Calculated properties

We ran GW (G0W0 from HSE06) on tetragonal MgB$_2$GeN$_4$ (#121) (uniaxial strain ε = -2.4% along [100]) and found that its calculated smallest direct gap is 4.886 eV.